{"formula": "InNbO4", "sg": "P2/c", "case": "Se substituting for In, 1 in 4", "xc": "hybrid DFT (HSE06)", "remark": "doubtful: the result may have an error that comes from the set-up or the analysis", "max. atomic spin moment ms [μB]": 0.250}